Compound  System  Functional  Remark  Initial-state Ga 1s binding-energy shift (relative to its element's mean in the defect-free film) [eV]  Initial-state Ga 1s binding-energy shift (relative to the same atom without the defect) [eV]
amorphous Ga-Zn oxide (Ga:Zn = 5:1)  Ga atom (bonded to 4 O; 3.21 Å from the defect) at an O vacancy holding one H (charge -1; as H on metal; the missing O was bonded to 3 Ga; nearest metals Ga at 1.5 Å, Ga at 1.5 Å, Ga at 1.8 Å, Ga at 3.3 Å and Ga at 3.5 Å)  r2SCAN  not checked against measurements; a learned potential made the glass; metals trap two of the electrons; without the cell's charged background, about 0.2 eV higher per unit of positive charge; with the core hole its sign may differ  -0.12  -0.19
amorphous Ga2O3  Ga atom (bonded to 5 O; 3.32 Å from the defect) at an O vacancy (charge +2; the missing O was bonded to 3 Ga; nearest metals Ga at 1.6 Å, Ga at 2.1 Å, Ga at 2.2 Å, Ga at 3.1 Å and Ga at 3.3 Å)  r2SCAN  not checked against measurements; a learned potential made the glass; includes a lasting rearrangement of the glass; without the cell's charged background, about 0.2 eV higher per unit of positive charge; with the core hole its sign may differ  -0.29  -0.02
amorphous gallium zinc oxide with an atomic Ga:Zn ratio of 1:5  Ga atom (bonded to 4 O; 3.70 Å from the defect) at an O vacancy holding two H (charge 0; as two H on metals; the missing O was bonded to 4 Zn; nearest metals Zn at 1.6 Å, Zn at 2.1 Å, Zn at 2.1 Å, Zn at 2.7 Å and Zn at 3.5 Å)  r2SCAN  not checked against measurements; a learned potential made the glass; includes a lasting rearrangement of the glass; with the core hole its sign may differ  0.07  0.18
amorphous In-Ga-Zn oxide (In:Ga:Zn = 3:2:1)  Ga atom (bonded to 4 O; 3.36 Å from the defect) at an O vacancy holding one H (charge -1; as H on metal; the missing O was bonded to 2 In and 1 Ga; nearest metals Ga at 1.7 Å, In at 1.8 Å, In at 2.2 Å, Ga at 3.1 Å and Ga at 3.4 Å)  r2SCAN  not checked against measurements; a learned potential made the glass; it may ionize in a larger cell; metals trap two of the electrons, and in HSE06 such forms are almost never as stable as charge +1; without the cell's charged background, about 0.2 eV higher per unit of positive charge; with the core hole its sign may differ  -0.30  -0.21
amorphous In-Ga oxide (In:Ga = 1:2)  Ga atom (bonded to 4 O; 2.87 Å from the defect) at an O vacancy holding one H (charge -1; as H on metal; the missing O was bonded to 3 Ga; nearest metals Ga at 1.6 Å, In at 2.2 Å, Ga at 2.3 Å, Ga at 2.9 Å and Ga at 3.4 Å)  r2SCAN  not checked against measurements; a learned potential made the glass; metals trap two of the electrons, and in HSE06 such forms are almost never as stable as charge +1; without the cell's charged background, about 0.2 eV higher per unit of positive charge; with the core hole its sign may differ  0.05  -0.09
amorphous indium gallium oxide with an atomic In:Ga ratio of 3:1  Ga atom (neighbours O at 1.89, 1.89, 1.92 and 2.00 Å; H at 1.81 Å; nearest metal In at 3.11 Å; 1.81 Å from the defect) at an O vacancy holding one H (charge +1; as H on metal; the missing O was bonded to 3 In and 1 Ga; nearest metals Ga at 2.0 Å, In at 2.1 Å, In at 2.2 Å, In at 2.4 Å and In at 3.6 Å)  r2SCAN  not checked against measurements; a learned potential made the glass; without the cell's charged background, about 0.2 eV higher per unit of positive charge; with the core hole its sign may differ  0.49  0.33
amorphous Ga-Zn oxide (Ga:Zn = 2:1)  Ga atom (bonded to 5 O; 3.66 Å from the defect) at an O vacancy holding one H (charge -1; as H on metal; the missing O was bonded to 2 Ga and 1 Zn; nearest metals Zn at 1.8 Å, Ga at 1.8 Å, Ga at 2.4 Å, Ga at 3.0 Å and Ga at 3.2 Å)  r2SCAN  not checked against measurements; a learned potential made the glass; it may ionize in a larger cell; metals trap two of the electrons; without the cell's charged background, about 0.2 eV higher per unit of positive charge; with the core hole its sign may differ  -0.21  -0.04
amorphous indium gallium oxide with an atomic In:Ga ratio of 2:1  Ga atom (bonded to 6 O; 2.40 Å from the defect) at interstitial H (charge +1; as a hydroxyl; nearest metals Ga at 2.4 Å, Ga at 2.4 Å, Ga at 2.4 Å, In at 2.8 Å and In at 2.9 Å)  r2SCAN  not checked against measurements; a learned potential made the glass; without the cell's charged background, about 0.2 eV higher per unit of positive charge; with the core hole its sign may differ  0.17  0.21
amorphous multicomponent oxide with In, Ga and Zn cations in a mole ratio of 1:3:2  Ga atom (bonded to 4 O; 2.90 Å from the defect) at interstitial H (charge +1; as a hydroxyl; nearest metals Ga at 2.3 Å, Zn at 2.4 Å, Zn at 2.5 Å, Zn at 2.7 Å and Ga at 2.9 Å)  r2SCAN  not checked against measurements; a learned potential made the glass; includes a lasting rearrangement of the glass; without the cell's charged background, about 0.2 eV higher per unit of positive charge; with the core hole its sign may differ  0.14  -0.08
amorphous multicomponent oxide with In, Ga and Zn cations in a mole ratio of 1:2:1  Ga atom (bonded to 4 O; 2.81 Å from the defect) at an O vacancy with one H 3.9 Å away (charge -1; as H on metal; the missing O was bonded to 1 In and 2 Ga; the metals nearest to the vacant site are In at 1.4 Å, Ga at 1.7 Å, Zn at 2.2 Å, Ga at 2.8 Å and Zn at 3.6 Å)  r2SCAN  not checked against measurements; a learned potential made the glass; metals trap two of the electrons, and in HSE06 such forms are almost never as stable as charge +1; without the cell's charged background, about 0.2 eV higher per unit of positive charge; with the core hole its sign may differ  -0.05  0.27
InGaZnO4 in a low-density amorphous state at 5.24 g/cm³  Ga atom (with a share of the trapped electrons; neighbours O at 1.87, 1.89 and 1.92 Å; nearest metal Zn at 2.35 Å; 3.46 Å from the defect) at interstitial H (charge -1; as a hydroxyl; nearest metals Zn at 2.6 Å, In at 2.7 Å, Ga at 3.4 Å, Ga at 3.5 Å and Zn at 3.6 Å)  r2SCAN  not checked against measurements; a learned potential made the glass; metals trap two of the electrons, and in HSE06 such forms are almost never as stable as charge +1; includes a lasting rearrangement of the glass; without the cell's charged background, about 0.2 eV higher per unit of positive charge; with the core hole its sign may differ  0.00  -0.16
amorphous gallium zinc oxide with an atomic Ga:Zn ratio of 1:1  Ga atom (bonded to 5 O; 3.83 Å from the defect) at an O vacancy holding one H (charge -1; as H on metal; the missing O was bonded to 1 Ga and 3 Zn; nearest metals Zn at 1.7 Å, Ga at 1.7 Å, Zn at 1.8 Å, Zn at 2.1 Å and Zn at 3.7 Å)  r2SCAN  not checked against measurements; a learned potential made the glass; it may ionize in a larger cell; metals trap two of the electrons; without the cell's charged background, about 0.2 eV higher per unit of positive charge; with the core hole its sign may differ  -0.30  0.04
amorphous multicomponent oxide with In, Ga and Zn cations in a mole ratio of 2:1:2  Ga atom (bonded to 4 O; 2.86 Å from the defect) at interstitial H (charge -1; as H on metal; nearest metals In at 1.8 Å, In at 2.2 Å, Ga at 2.7 Å, Zn at 2.8 Å and Ga at 2.9 Å)  r2SCAN  not checked against measurements; a learned potential made the glass; usually not the lowest form at this charge; without the cell's charged background, about 0.2 eV higher per unit of positive charge; with the core hole its sign may differ  0.27  -0.06
amorphous multicomponent oxide with In, Ga and Zn cations in a mole ratio of 1:4:1  Ga atom (with a share of the trapped electrons; neighbours O at 1.88, 1.89 and 2.01 Å; nearest metal Ga at 2.43 Å; 1.48 Å from the defect) at an O vacancy (charge 0; the missing O was bonded to 3 Ga; nearest metals Ga at 1.5 Å, Ga at 1.6 Å, Ga at 2.6 Å, Ga at 3.5 Å and Zn at 3.5 Å)  r2SCAN  not checked against measurements; a learned potential made the glass; with the core hole its sign may differ  -0.02  -0.09
amorphous multicomponent oxide with In, Ga and Zn cations in a mole ratio of 1:3:6  Ga atom (neighbours O at 1.82, 1.82 and 1.88 Å; H at 1.62 Å; nearest metal Zn at 2.85 Å; 1.62 Å from the defect) at an O vacancy holding one H (charge +1; as H on metal; the missing O was bonded to 1 Ga and 3 Zn; nearest metals Ga at 1.7 Å, Zn at 2.0 Å, Zn at 2.1 Å, Zn at 2.6 Å and Zn at 3.4 Å)  r2SCAN  not checked against measurements; a learned potential made the glass; without the cell's charged background, about 0.2 eV higher per unit of positive charge; with the core hole its sign may differ  0.23  0.44
amorphous multicomponent oxide with In, Ga and Zn cations in a mole ratio of 3:1:1  Ga atom (bonded to 4 O; to 5 O without the defect; 2.11 Å from the defect) at an O vacancy (charge +2; the missing O was bonded to 2 In and 1 Ga; nearest metals Ga at 2.1 Å, In at 2.2 Å, In at 2.3 Å, In at 3.2 Å and Zn at 3.3 Å)  r2SCAN  not checked against measurements; a learned potential made the glass; includes a lasting rearrangement of the glass; without the cell's charged background, about 0.2 eV higher per unit of positive charge; with the core hole its sign may differ  -0.03  0.07
amorphous In-Ga-Zn oxide (In:Ga:Zn = 2:1:1)  Ga atom (bonded to 4 O; 3.72 Å from the defect) at interstitial H (charge -1; as a hydroxyl; nearest metals Zn at 2.6 Å, In at 2.7 Å, In at 3.0 Å, In at 3.1 Å and In at 3.1 Å)  r2SCAN  not checked against measurements; a learned potential made the glass; metals trap two of the electrons, and in HSE06 such forms are almost never as stable as charge +1; includes a lasting rearrangement of the glass; without the cell's charged background, about 0.2 eV higher per unit of positive charge; with the core hole its sign may differ  -0.05  0.09
amorphous gallium zinc oxide with an atomic Ga:Zn ratio of 1:2  Ga atom (bonded to 4 O; 3.85 Å from the defect) at an O vacancy (charge 0; the missing O was bonded to 2 Ga and 1 Zn; nearest metals Zn at 1.5 Å, Ga at 1.9 Å, Ga at 2.4 Å, Ga at 2.9 Å and Zn at 3.2 Å)  r2SCAN  not checked against measurements; a learned potential made the glass; includes a lasting rearrangement of the glass; with the core hole its sign may differ  0.50  0.24
amorphous In-Ga oxide (In:Ga = 1:5)  Ga atom (bonded to 5 O; 3.59 Å from the defect) at an O vacancy holding one H (charge +1; as H on metal; the missing O was bonded to 3 Ga; nearest metals Ga at 1.9 Å, Ga at 2.2 Å, Ga at 2.5 Å, Ga at 3.4 Å and Ga at 3.4 Å)  r2SCAN  not checked against measurements; a learned potential made the glass; includes a lasting rearrangement of the glass; without the cell's charged background, about 0.2 eV higher per unit of positive charge; with the core hole its sign may differ  0.36  0.42
amorphous multicomponent oxide with In, Ga and Zn cations in a mole ratio of 2:1:3  Ga atom (bonded to 4 O; 3.73 Å from the defect) at an O vacancy (charge +2; the missing O was bonded to 2 In and 1 Zn; nearest metals In at 2.3 Å, In at 2.5 Å, Zn at 2.8 Å, Ga at 2.9 Å and Ga at 3.0 Å)  r2SCAN  not checked against measurements; a learned potential made the glass; without the cell's charged background, about 0.2 eV higher per unit of positive charge; with the core hole its sign may differ  -0.07  0.06
amorphous multicomponent oxide with In, Ga and Zn cations in a mole ratio of 1:1:2  Ga atom (bonded to 4 O; 3.97 Å from the defect) at interstitial H (charge -1; as a hydroxyl; nearest metals Zn at 2.5 Å, Ga at 2.5 Å, Zn at 2.6 Å, Ga at 2.7 Å and Zn at 2.8 Å)  r2SCAN  not checked against measurements; a learned potential made the glass; metals trap two of the electrons, and in HSE06 such forms are almost never as stable as charge +1; includes a lasting rearrangement of the glass; without the cell's charged background, about 0.2 eV higher per unit of positive charge; with the core hole its sign may differ  0.23  -0.14
amorphous multicomponent oxide with In, Ga and Zn cations in a mole ratio of 1:1:4  Ga atom (bonded to 4 O; 3.63 Å from the defect) at interstitial H (charge -1; as H on metal; nearest metals Zn at 1.8 Å, Ga at 1.8 Å, Zn at 2.2 Å, Zn at 2.5 Å and Zn at 2.7 Å)  r2SCAN  not checked against measurements; a learned potential made the glass; usually not the lowest form at this charge; without the cell's charged background, about 0.2 eV higher per unit of positive charge; with the core hole its sign may differ  -0.10  0.03
amorphous multicomponent oxide with In, Ga and Zn cations in a mole ratio of 2:3:1  Ga atom (bonded to 4 O; 2.80 Å from the defect) at interstitial H (charge -1; as H on metal; nearest metals Ga at 1.7 Å, In at 2.2 Å, Ga at 2.8 Å, Zn at 2.9 Å and In at 3.0 Å)  r2SCAN  not checked against measurements; a learned potential made the glass; usually not the lowest form at this charge; includes a lasting rearrangement of the glass; without the cell's charged background, about 0.2 eV higher per unit of positive charge; with the core hole its sign may differ  0.11  -0.01
amorphous multicomponent oxide with In, Ga and Zn cations in a mole ratio of 5:1:6  Ga atom (bonded to 4 O; 3.88 Å from the defect) at an O vacancy with one H 2.6 Å away (charge -1; as H on metal; the missing O was bonded to 2 In and 2 Zn; the metals nearest to the vacant site are In at 1.6 Å, In at 1.9 Å, Zn at 2.6 Å, Zn at 2.7 Å and Zn at 2.9 Å)  r2SCAN  not checked against measurements; a learned potential made the glass; it may ionize in a larger cell; metals trap two of the electrons, and in HSE06 such forms are almost never as stable as charge +1; without the cell's charged background, about 0.2 eV higher per unit of positive charge; with the core hole its sign may differ  0.25  -0.11